aqueous [TaF6]⁻, octahedral, singlet by ωB97M-V/SMD//B3LYP-D4 with no outer waters => WBI(Ta–F) 0.70
[TaF(OH)4(H2O)] in water, octahedral, singlet by ωB97M-V/SMD//B3LYP-D4 with no outer waters => WBI(Ta–F) 0.61, smallest Wiberg bond order among the Ta–OH bonds 0.85, largest Wiberg index between tantalum and any coordinated OH⁻ 0.92, Ta–O(water) Wiberg bond order 0.29
[TaF(OH)5]⁻ dissolved in water, octahedral, singlet by ωB97M-V/SMD//B3LYP-D4 with no outer waters => WBI(Ta–F) 0.60, smallest Wiberg bond order among the Ta–OH bonds 0.70, largest Wiberg index between tantalum and any coordinated OH⁻ 0.80